## 2D In<sub>2</sub>Se<sub>3</sub> (monolayer, structure type α-In<sub>2</sub>Se<sub>3</sub>), at -1% biaxial strain, uniform polarization reversal at fixed lattice, starting with the fourfold metal below and sixfold above, s is the path length over all atoms
r2SCAN+rVV10 results
remark: not checked against measurements
energy relative to the start at s = 0.27 Å: 3.3 meV per 5-atom cell
energy relative to the start at s = 0.55 Å: 11.3 meV per 5-atom cell
energy relative to the start at s = 0.76 Å: 18.1 meV per 5-atom cell
energy relative to the start at s = 1.01 Å: 25.0 meV per 5-atom cell
energy relative to the start at s = 1.25 Å: 28.0 meV per 5-atom cell
energy relative to the start at s = 1.58 Å: 23.1 meV per 5-atom cell